| crystal | case | theory | remark | result |
|---|---|---|---|---|
| amorphous Ga-Zn oxide (Ga:Zn = 5:1) | O atom (bonded to 3 Ga at 1.84 to 1.91 Å), defect-free, quenched sample 8 | r2SCAN | such values missed their lab check; a learned potential made the glass | ¹⁷O quadrupole coupling constant (C_Q) 4.24 MHz; η (EFG) 0.48 |
| amorphous Ga2O3 | O atom (bonded to 3 Ga; 3.43 Å from the defect) (the higher in coupling of 2 such) at interstitial H (charge -1; as H on metal; nearest metals Ga at 1.7 Å, Ga at 1.8 Å, Ga at 2.6 Å, Ga at 2.9 Å and Ga at 3.2 Å) | LAK on r²SCAN geometries | such values missed their lab check; a learned potential made the glass; usually not the lowest form at this charge | ¹⁷O quadrupole coupling constant (C_Q) 4.60 MHz |
| amorphous oxide with a metal composition of In:Ga:Zn = 2:3:1 | O atom (bonded to 2 Ga and 1 Zn; 3.56 Å from the defect) at an O vacancy holding one H (charge +1; as H on metal; the missing O was bonded to 2 Ga and 1 Zn; nearest metals Ga at 1.7 Å, Zn at 2.2 Å, Ga at 2.2 Å, Zn at 2.8 Å and Ga at 3.2 Å) | r2SCAN | such values missed their lab check; a learned potential made the glass; includes a lasting rearrangement of the glass | ¹⁷O quadrupole coupling constant (C_Q) 5.34 MHz; η (EFG) 0.60 |
| amorphous indium gallium oxide with an atomic In:Ga ratio of 3:1 | O atom (bonded to 2 In and 1 Ga; 2.50 Å from the defect) at interstitial H (charge -1; as a hydroxyl; nearest metals In at 2.5 Å, Ga at 2.7 Å, In at 2.8 Å, In at 2.8 Å and In at 3.1 Å) | LAK on r²SCAN geometries | such values missed their lab check; a learned potential made the glass; metals trap two of the electrons, and in HSE06 such forms are almost never as stable as charge +1 | ¹⁷O quadrupole coupling constant (C_Q) 3.88 MHz |
| amorphous gallium zinc oxide with an atomic Ga:Zn ratio of 1:2 | O atom (of a hydroxyl; neighbours Zn at 2.01 Å (which has 4 O), Zn at 2.04 Å (4 O), Zn at 2.05 Å (4 O); H at 0.969 Å; 0.97 Å from the defect) at interstitial H (charge +1; as a hydroxyl; nearest metals Zn at 2.4 Å, Zn at 2.5 Å, Zn at 2.6 Å, Zn at 3.2 Å and Zn at 3.2 Å) | LAK on r²SCAN geometries | such values missed their lab check; a learned potential made the glass | ¹⁷O quadrupole coupling constant (C_Q) -6.58 MHz; η (EFG) 0.45 |
| amorphous indium gallium oxide with an atomic In:Ga ratio of 2:1 | O atom (bonded to 3 In and 1 Ga; 3.21 Å from the defect) at an O vacancy (charge 0; the missing O was bonded to 3 In; nearest metals In at 1.6 Å, In at 1.9 Å, In at 2.3 Å, In at 3.3 Å and In at 3.5 Å) | r2SCAN | such values missed their lab check; a learned potential made the glass | ¹⁷O quadrupole coupling constant (C_Q) 2.05 MHz; η (EFG) 0.66 |
| amorphous indium gallium oxide with an atomic In:Ga ratio of 1:2 | O atom (bonded to 2 In and 1 Ga at 1.85 to 2.16 Å), pristine structure from quench run 6 | r2SCAN | such values missed their lab check; a learned potential made the glass | ¹⁷O quadrupole coupling constant (C_Q) 5.15 MHz; η (EFG) 0.24 |
| amorphous oxide with a metal composition of In:Ga:Zn = 1:4:1 | O atom (bonded to 2 Ga and 1 Zn; 3.32 Å from the defect) at interstitial H (charge -1; as a hydroxyl; nearest metals Ga at 2.4 Å, In at 2.7 Å, Ga at 3.0 Å, Ga at 3.3 Å and Ga at 3.4 Å) | r2SCAN | such values missed their lab check; a learned potential made the glass; metals trap two of the electrons, and in HSE06 such forms are almost never as stable as charge +1; includes a lasting rearrangement of the glass | ¹⁷O quadrupole coupling constant (C_Q) 4.76 MHz; η (EFG) 0.51 |
| amorphous indium zinc oxide with an atomic In:Zn ratio of 1:3 | O atom (bonded to 2 In and 1 Zn at 1.95 to 2.13 Å), pristine structure from quench run 6 | HSE06 on r²SCAN geometries | such values missed their lab check; a learned potential made the glass | ¹⁷O quadrupole coupling constant (C_Q) 4.11 MHz |
| amorphous oxide with a metal composition of In:Ga:Zn = 1:2:1 | O atom (bonded to 1 In and 2 Ga at 1.86 to 2.21 Å), pristine structure from quench run 6 | HSE06 on r²SCAN geometries | such values missed their lab check; a learned potential made the glass | ¹⁷O quadrupole coupling constant (C_Q) 4.63 MHz |
| amorphous In-Zn oxide (In:Zn = 1:1) | O atom (neighbours Zn at 1.93 Å (which has 4 O), Zn at 1.95 Å (4 O), Zn at 2.17 Å (4 O), In at 2.20 Å (5 O); 2.61 Å from the defect) at an O vacancy (charge +2; the missing O was bonded to 1 In and 3 Zn; nearest metals In at 1.9 Å, Zn at 2.2 Å, Zn at 2.6 Å, Zn at 3.0 Å and Zn at 3.3 Å) | r2SCAN | such values missed their lab check; a learned potential made the glass; includes a lasting rearrangement of the glass | ¹⁷O quadrupole coupling constant (C_Q) -3.55 MHz; η (EFG) 0.45 |
| amorphous In-Zn oxide (In:Zn = 5:1) | O atom (bonded to 4 In at 2.10 to 2.55 Å), defect-free, quenched sample 3 | HSE06 on r²SCAN geometries | such values missed their lab check; a learned potential made the glass | ¹⁷O quadrupole coupling constant (C_Q) 3.13 MHz |
| amorphous oxide with a metal composition of In:Ga:Zn = 3:2:1 | O atom (bonded to 2 In and 1 Ga; 3.22 Å from the defect) at interstitial H (charge -1; as H on metal; nearest metals In at 1.8 Å, In at 2.2 Å, Ga at 3.0 Å, Zn at 3.6 Å and In at 3.7 Å) | LAK on r²SCAN geometries | such values missed their lab check; a learned potential made the glass; usually not the lowest form at this charge; includes a lasting rearrangement of the glass | ¹⁷O quadrupole coupling constant (C_Q) 4.82 MHz |
| amorphous indium zinc oxide with an atomic In:Zn ratio of 2:1 | O atom (bonded to 3 In and 1 Zn; 2.91 Å from the defect) at interstitial H (charge +1; as a hydroxyl; nearest metals In at 2.6 Å, In at 2.6 Å, In at 2.9 Å, In at 3.4 Å and In at 3.5 Å) | r2SCAN | such values missed their lab check; a learned potential made the glass | ¹⁷O quadrupole coupling constant (C_Q) 3.11 MHz; η (EFG) 0.58 |
| In2O3 with an amorphous structure | O atom (bonded to 4 In; 3.40 Å from the defect) at an O vacancy (charge +2; the missing O was bonded to 4 In; nearest metals In at 2.2 Å, In at 2.6 Å, In at 2.7 Å, In at 2.8 Å and In at 3.6 Å) | HSE06 on r²SCAN geometries | such values missed their lab check; a learned potential made the glass; includes a lasting rearrangement of the glass | ¹⁷O quadrupole coupling constant (C_Q) -2.27 MHz |
| amorphous oxide with a metal composition of In:Ga:Zn = 2:1:2 | O atom (neighbours Ga at 1.91 Å (which has 4 O), Zn at 2.02 Å (4 O), Zn at 2.15 Å (4 O), In at 2.18 Å (5 O); 2.38 Å from the defect) at an O vacancy (charge +2; the missing O was bonded to 1 In, 1 Ga and 2 Zn; nearest metals Ga at 2.1 Å, Zn at 2.4 Å, In at 2.6 Å, Zn at 2.8 Å and In at 3.1 Å) | LAK on r²SCAN geometries | such values missed their lab check; a learned potential made the glass; includes a lasting rearrangement of the glass | ¹⁷O quadrupole coupling constant (C_Q) -1.93 MHz; η (EFG) 0.67 |